With r2SCAN, we obtain for the (111) surface of RhPt3 (Pm-3m) (9.0 Å film) a mean nearest-neighbor separation of 2.724 Å, a film thickness (nucleus to nucleus) of 6.754 Å and a min. internuclear distance of 2.720 Å.

Calculations on Cs2PuO2Br4 (C2/m) with HSE06 yield a computed bandgap energy of 2.06 eV.

Calculations on a neutral missing Cl atom in In2CuSe3Cl (P1, no. 1) (35-atom cell) with r2SCAN yield a mean radial shift ⟨Δr⟩ of the defect's first neighbours (negative if inward) of -0.695 Å and a maximum host-atom displacement of 0.743 Å.

Calculations on the (010) surface of Hf2Ni2GaBi (I-42d) (8.5 Å film) with r²SCAN+rVV10 yield a VBM depth below vacuum of 4.12 eV.

Calculations on Ag8Au (I4/mmm, no. 139) with r2SCAN yield an electronic DOS in a window of about ±0.2 eV centered on the Fermi energy of 0.248 states/eV per atom.

With HISS, we obtain for a neutral Ti interstitial in PdTi5 (P4/mmm, no. 123) (24-atom cell) an electronic DOS in a window of about ±0.4 eV centered on the Fermi energy of 0.624 states/eV per atom.

Calculations on a Mg substitutional on Ti in Co3Ru3WTi (P-4m2, no. 115) (1 in 4) with r2SCAN yield an electronic DOS in a window of about ±0.4 eV centered on the Fermi energy of 1.084 states/eV per atom.

With TM, we obtain for a neutral S antisite on the Te site in GaIn3TeS3 (Pm, no. 6) (32-atom cell, from the pure elements) (remark: doubtful: it includes the strain energy of another functional's geometry) a defect formation energy of -0.67 eV.

Calculations on a neutral missing Ba atom (next to 5 Ag and 2 Cu) in CuAg3Ba4 (Pmm2, no. 25) (32-atom cell) with r2SCAN yield an electronic DOS in a window of about ±0.4 eV centered on the Fermi energy of 0.709 states/eV per atom.

Calculations on GaLa2Te(0 0 1) surface (Cmcm, no. 63) (8.7 Å film) with PBEsol yield a γ_surf of 0.92 J/m^2.

Calculations on a Si substitutional on Ga (site 3 of 8) in ordered GaSe0.625S0.375 (P3m1, no. 156) (12.5% Si) with HSE06 yield a computed energy gap between occupied and unoccupied states of 0.000 eV.

With MACE-MPA-0 (machine-learned potential), we obtain for a vanadium substitutional on Mo in a sheet of MoTe2 (1 in 12) an energy of substitution of 0.20 eV.

Calculations on Sn2Ca2AsP(1 1 0) surface (P4mm, no. 99) (8.9 Å film) with r2SCAN yield an electronic DOS in a window of about ±0.2 eV centered on the Fermi energy of 0.177 states/eV per atom.

Calculations on the (100) surface of RbBaBr3 (Pmmn) (4.9 Å film) with HSE06 yield a γ_surf of 0.18 J/m^2.

With r2SCAN, we obtain for Na substituting for Sr in SrPdBi2O6 (R3) (1 in 4) a M_tot per cell of 1 Bohr magnetons and a highest spin moment of any atom of 0.150 Bohr magnetons.

Calculations on the (110) surface of ZrRuFeSn (F-43m) (8.9 Å film) with PBEsol yield an electronic DOS in a window of about ±0.2 eV centered on the Fermi energy of 0.822 states/eV per atom, a spin polarisation of the electronic states near the Fermi level of -54.51 % and a highest spin moment of any atom of 1.766 Bohr magnetons.

With PBEsol, we obtain for the (11-20) surface of Ba3Ca (P-6m2) (4.2 Å film) (remark: doubtful: a label or description may not fit the structure that was computed) an electronic DOS in a window of about ±0.2 eV centered on the Fermi energy of 1.940 states/eV per atom.

Calculations on an Ag substitutional on Pd (site 1 of 4) in SnPd9Hf2 (P4/mmm, no. 123) (1 in 18) with r²SCAN+SOC yield an electronic DOS in a window of about ±0.4 eV centered on the Fermi energy of 0.254 states/eV per atom.

With PBEsol+DMFT, we obtain for MnCoGa2 (I4/mmm) a largest paramagnetic-state d-shell local moment at long times of 2.603 Bohr magnetons and a largest instantaneous d-electron local moment of 2.954 Bohr magnetons.

Calculations on Cu3TiHf(1 0 0) surface (P4/nmm, no. 129) (6.3 Å film) with PBEsol yield a γ_surf of 2.29 J/m^2.

Calculations on GaMgSr (Pnma, no. 62) with LAK yield an electronic DOS in a window of about ±0.4 eV centered on the Fermi energy of 0.632 states/eV per atom.

With HSEsol, we obtain for an atomically thin sheet of SnBr2 (P-3m1, no. 164) (4 layers) a VBM depth below vacuum of 6.85 eV.

With HSE06, we obtain for a thin film exposing the (110) face of Pd2Cr3 (about 8 Å thick) a computed bandgap energy of 0.00 eV.

With BEEF-vdW, we obtain for CuTlPSe3 (P21/c, no. 14) a computed widest DOS gap near the Fermi level EF of 1.661 eV and a computed energy gap between occupied and unoccupied states of 1.661 eV.